When monoclinic P21/c HfO2 co-doped with Ba (6.25%) and Mo (6.25%) on the cation sublattice (stress-free, one quasi-random Hf28Ba2Mo2O64 cell) is calculated with r²SCAN+rVV10 (remark: not checked against measurements), the Hill bulk modulus, BH is 176 GPa and the VRH shear modulus is 62 GPa. We ran r²SCAN+rVV10 on the reaction OH* + BuNH2 → C4H10N* + H2O (BuNH2 = butylamine) on a-Al2O3 with a surface OH coverage of 7.2 per nm² (1.11 nm² cell) (remark: one patch of a glass that a learned potential made; the slab has a lower form) and found that its H–O separation at the saddle point for the bond that forms is 1.13 Å, its Al–N separation at the saddle point for the bond that forms is 1.92 Å, its N–H separation at the saddle point for the bond that breaks is 1.43 Å, its Al–O separation at the saddle point for the bond that breaks is 2.08 Å, its lower bound on the saddle-point imaginary frequency is 522 1/cm and its zero-point correction to the TS energy referenced to the separated reactants is -0.05 eV.